We ran r²SCAN on O interstitial in an amorphous In-Zn mixed oxide (In:Zn = 5:1 by moles of metal) (at a site where it rests at charge 0 as a peroxide ion, with O bonded to Zn at 1.98 Å, Zn at 2.05 Å, In at 2.22 Å, and O bonded to Zn at 2.01 Å, In at 2.42 Å, In at 2.44 Å) (remark: a learned potential made the glass; not checked against measurements, and a related check on crystals missed; one site in one model; includes a lasting rearrangement of the glass) and found that its transition level above valence band (0/-2) is 0.43 eV.

We ran HSE on Ir on C's site in C in Fd-3m (net spin 0 μB at charge +1 and 1 μB at charge 0) (remark: such values missed their lab check) and found that its relaxation energy (charge +1, from the geometry of charge 0) is 0.32 eV, its Huang Rhys factor (charge +1, from the geometry of charge 0) is 11, its effective phonon energy (charge +1, along the +1/0 configuration coordinate) is 30 meV, its relaxation energy (charge 0, from the geometry of charge +1) is 0.29 eV, its Huang Rhys factor (charge 0, from the geometry of charge +1) is 10 and its effective phonon energy (charge 0, along the +1/0 configuration coordinate) is 27 meV.

When La-site Co in hexagonal La2O3 (spin-polarized, total moment 6 μB at charge state +2 and 5 μB at charge state +1) is calculated with HISS (remark: the same atoms are lower as another defect; the spin is unsure; a lower electronic state was found; such values missed their lab check), the vertical emission energy if radiative (electron capture at charge +2) is 3.47 eV and the vertical photoionization energy (electron release from charge +1) is 5.87 eV.

We ran HSE on an N dangling bond (backed by three Ga) near the interface of Al2O3 on GaN(0001) (1.0 Å into the GaN from interface 2, the N face, (000-1), of GaN against Al2O3, total charge 0, reaction: N-H + H′2 → N-H′ + HH′) (remark: one path at one site in one model; not checked against measurements) and found that its energy of the initial state relative to the neutral passivated site alone and H2 in the gas is 0.82 eV, its energy of the transition state relative to the neutral passivated site alone and H2 in the gas is 4.02 eV and its energy of the final state relative to the neutral passivated site alone and H2 in the gas is 0.82 eV.

We ran LDA on r²SCAN+rVV10 geometries on an orthorhombic (Pca2_1) ZrO2(001) ferroelectric capacitor with Mo(110) electrodes at zero bias (8 cation planes thick, bcc Mo strained to fit the film, abrupt single-domain model, polarization counted from cubic fluorite, with 1/2 O added for each outermost cation at its top interface, at the top electrode) (remark: the same calculation in r2SCAN+rVV10 missed its lab check; includes any change in the interface's bonding) and found that its change in the electron barrier on polarization switching (pointing away from the electrode minus toward it) is -0.11 eV.

We ran r²SCAN+rVV10//rev-vdW-DF2 on the loss of one H atom from adsorbed CH3CH2I to the Ir(111) surface, leaving CH3CHI* and H*, at an iodine precoverage of 4.8 atoms per nm² (1.03 nm² surface supercell) (remark: the same calculation in rev-vdW-DF2 missed its lab check on clean surfaces' barriers) and found that its activation barrier from the adsorbed reactant is 0.95 eV, its energy of the transition state relative to the gas-phase reactant is 0.19 eV and its energy of the transition state less that on the clean surface, both relative to the gas is 0.83 eV.

When the gas-phase reaction Ti(N(CH3)2)4 + Si(NH2)4 → Ti(N(CH3)2)3(NH2) + Si(NH2)3(N(CH3)2) (second reactant: a molecular model of an amino group; surface modeled: silicon nitride) is calculated with PBE0-D3(BJ)//ωB97X-D3(BJ) (remark: not checked against measurements; DFT didn't confirm the whole path; a lower saddle may exist), the transition-state enthalpy at 298 K (relative to the separated reactants, singlet path, step 2 of 2) is 40.2 kJ/mol.

When the C interstitial in Os in No. 194 (P_CH4 = P_H2 = 1 bar, solid solution only, compounds not considered) is calculated with r²SCAN (remark: this method missed its lab check on heats of solution), the log10 of the solubility in C atoms per host atom (100 °C) is -50.8, the log10 of the solubility in C atoms per host atom (400 °C) is -25.9 and the log10 of the solubility in C atoms per host atom (800 °C) is -14.1.

We ran RPBE//rev-vdW-DF2 on the reaction WO2Cl2(g) + 3/2 N2H4(g) → W(s) + 3/2 N2(g) + 2 HCl(g) + 2 H2O(g) (remark: this method missed its lab check, putting depositions too far uphill) and found that its electronic reaction energy is 0.39 eV, its reaction free energy with each gas at 1 bar (200 °C) is -1.89 eV, its reaction free energy with each gas at 1 bar (300 °C) is -2.30 eV and its reaction free energy with each gas at 1 bar (400 °C) is -2.70 eV.

When N on O's site next to interstitial Cu in monoclinic HfO2 in P21/c (charge +1, spin 1/2, on the O site with 3 Hf at a mean 2.08 Å, about C1 symmetry) is calculated with HSE, the net spin on all the Cu atoms is 0.58 electrons, the net spin on all the Hf atoms is 0.00 electrons, the net spin on all the N atoms is 0.14 electrons and the net spin on all the O atoms is 0.28 electrons.

When the etch step (*Si)(*SiH)2Si(NH2) + H2O(g) → (*Si)(*SiH)Si(NH2)(OH) + *SiH2 (H2O breaking the Si-Si chain bond) on H-terminated Si(110) (one H per surface Si atom) (1.25 nm² supercell) is calculated with HSE06-D3(BJ)//r²SCAN+rVV10 with a CCSD(T) cluster correction (remark: r2SCAN+rVV10 missed its lab check on barriers), the activation barrier (from the adsorbed state) is 2.49 eV, the transition-state energy (relative to the separated reactants) is 2.22 eV and the reverse barrier is 1.89 eV.

We ran HSE06 (relaxed in HSE06) on oxygen vacancy (V_O) in amorphous indium gallium zinc oxide with In:Ga:Zn = 5:1:3 (Fermi level at the conduction band edge, relative to ½O2) (remark: a learned potential made the glass; not checked against measurements) and found that its standard deviation over samples of the formation energy at the most stable site (charge +2) is 0.16 eV.